Calculated properties

GaN, aluminum dopant on a gallium site complexed with a scandium dopant on a gallium site, charge 0, atom: Sc with 4 N at 2.06 to 2.07 Å, part of the defect / HSE06 ΔSCF on r²SCAN geometries (remark: such values missed their lab check, which had only other elements) / Sc 2p core-level binding energy shift relative to substitutional Sc on the Ga site in charge state 0 0.03 eV
amorphous In-Ga oxide (In:Ga = 2:1), O atom (bonded to 1 In and 2 Ga; 1.98 Å from the defect) at interstitial H (charge -1; as a hydroxyl; nearest metals Ga at 2.5 Å, In at 2.5 Å, In at 2.9 Å, In at 2.9 Å and Ga at 2.9 Å) / r2SCAN meta-GGA (remark: such values missed their lab check; a learned potential made the glass; metals trap two of the electrons, and in HSE06 such forms are almost never as stable as charge +1; includes a lasting rearrangement of the glass) / ¹⁷O quadrupole coupling constant (C_Q) 3.86 MHz / EFG asymmetry parameter η 0.10
amorphous multicomponent oxide with In, Ga and Zn cations in a mole ratio of 2:1:2, O atom (bonded to 1 In, 1 Ga and 1 Zn; 2.71 Å from the defect) at interstitial H (charge +1; as a hydroxyl; nearest metals Zn at 2.3 Å, Ga at 2.5 Å, Zn at 2.5 Å, In at 2.7 Å and Ga at 2.9 Å) / r2SCAN meta-GGA (remark: such values missed their lab check; a learned potential made the glass) / ¹⁷O quadrupole coupling constant (C_Q) 4.64 MHz / EFG asymmetry parameter η 0.26
WSe2, recoiling Se atom, 2H polytype, bonded to 3 W, 150-atom cell at 0 K, at r2SCAN+rVV10's lattice, kicked about 3° off the line of one of its bonds, towards that neighbour, 3° from pointing at a bonded neighbour, 46° from the c axis, on a line that passes 0.1 Å from the W atom 2.5 Å ahead, one trajectory after a recoil of 35.7 eV / HSE06 on r²SCAN geometries (remark: not checked against measurements) / max. PE over trajectory frames (perfect lattice taken as zero) 28.43 eV
a-Ga-Zn-O (cation ratio Ga:Zn = 1:5), O atom (neighbours Ga at 1.88 Å (which has 4 O), Zn at 1.93 Å (4 O), Zn at 2.09 Å (4 O), Zn at 2.10 Å (4 O); 1.54 Å from the defect) at an O vacancy (charge +2; the missing O was bonded to 1 Ga and 3 Zn; nearest metals Zn at 1.8 Å, Zn at 2.1 Å, Zn at 2.3 Å, Ga at 2.5 Å and Zn at 3.2 Å), broadening = 1 eV, energy calibrated to expt. ZnO peak / LAK with a full core hole on r²SCAN geometries (remark: such values missed their lab check; a learned potential made the glass) / O K-edge XANES onset energy at σ = 0.25 Mb 532.19 eV / spectral centroid E_c of the oxygen K-edge absorption in the range 528 to 548 eV 538.61 eV / 1st peak energy in O K-XANES (of 2 peaks) 534.3 eV / O K-edge NEXAFS peak energy (2nd peak out of 2) 540.6 eV
Al diffusion along the Σ11 (332)[1-10] symmetric tilt grain boundary in fcc Cu / RPBE (remark: the same calculation in r2SCAN missed its lab check) / energy barrier for migration along [1-10] of the pair formed by Al on a Cu site and a Cu vacancy 0.58 eV / energy barrier for migration along [11-3] of the pair formed by Al on a Cu site and a Cu vacancy 0.90 eV / migration energy of the Al interstitial or interstitialcy along [1-10] 0.53 eV
Ge(111) with a monolayer of H (one on each outermost Ge atom), etch step (*Ge)2GeF2 + H2O(g) → (*Ge)GeF2(OH) + *GeH (H2O breaking the Ge-Ge back bond; once the site has reacted with 1 HF), in-plane cell area of 1.25 nm² / rev-vdW-DF2//r²SCAN+rVV10 (remark: not checked against measurements) / adsorption energy ΔE_ads of the unreacted species (more negative = more strongly bound) -0.30 eV / energy of reaction (infinitely separated reactants to product) 0.26 eV
polar orthorhombic (Pca21) Hf0.5Zr0.5O2 with Ti on 12.5% of the cation sites, (111) film at -2% biaxial strain, one quasi-random Hf14Zr14Ti4O64 cell, uniform polarization reversal with the polar and spacer layers swapping roles / r²SCAN+rVV10 / transition-state cell volume normalized per cation site 33.02 Å3 / computed band gap (at the transition state) 3.6 eV
atomic H adsorbed on Ir(111) precovered with 1.9 (Cp) per nm², 1.61 nm² cell / rev-vdW-DF2 (remark: this method missed its lab check on clean surfaces; the layer has a lower arrangement that the search missed; the clean surface's cell may differ in width) / adsorption energy relative to that on the clean surface (positive = destabilized) -0.02 eV
gaseous AsCl2(NCO), name: dichloro(isocyanato)arsine / binary-encounter-Bethe (BEB) theory on G0W0 levels//ωB97X-D3(BJ) (remark: not checked against measurements) / k_ion (Maxwellian electrons, k_BT = 2 eV) 2.3e-16 m³/s / k_ion (Maxwellian electrons, k_BT = 3 eV) 2.3e-15 m³/s / k_ion (Maxwellian electrons, k_BT = 5 eV) 1.7e-14 m³/s / k_ion (Maxwellian electrons, k_BT = 10 eV) 9.5e-14 m³/s
hydroxylated α-Al2O3(0001), with 15.3 bridging OH per nm², reaction O-H* + O-Sn(OH)3* → (O)2Sn(OH)2* + H2O (condensation; following O-H* + SnCl4 → O-SnCl3* + HCl and then O-SnCl3* + H2O → O-SnCl2(OH)* + HCl and then O-SnCl2(OH)* + H2O → O-SnCl(OH)2* + HCl and then O-SnCl(OH)2* + H2O → O-Sn(OH)3* + HCl; the grafted Sn is bonded to one O and two OH of the surface), 1.37 nm² cell / transition-state theory on RPBE//r²SCAN+rVV10 (remark: not checked against measurements; a higher saddle may lie on the way; the products lie above the transition state) / log₁₀(k/s⁻¹) for barrier crossing at 100 °C 5.4 / log₁₀(k/s⁻¹) for barrier crossing at 200 °C 6.8 / log₁₀(k/s⁻¹) for barrier crossing at 300 °C 7.8 / log₁₀(k/s⁻¹) for barrier crossing at 400 °C 8.4
wurtzite BeO, fluorine dopant on an oxygen site complexed with a beryllium vacancy, ground-state structure at each charge state q / r2SCAN meta-GGA (remark: the spin is unsure; not checked against measurements) / relaxation volume in charge state +1 with the Fermi level at the valence band maximum 2.5 Å3 / relaxation volume in charge state +1 with the Fermi level at the conduction band minimum 10.4 Å3 / formation energy shift per percent of tensile biaxial (001) strain, q = +1, at E_F = E_V -10 meV/% / strain derivative of the defect formation energy for uniaxial stress along [100] (tensile strain positive), charge state +1, E_F at the VBM, minimum over defect orientations -16 meV/% / upper limit over orientations of the formation energy vs. tensile strain slope, uniaxial stress along [100], charge +1, Fermi energy at the valence band edge 21 meV/%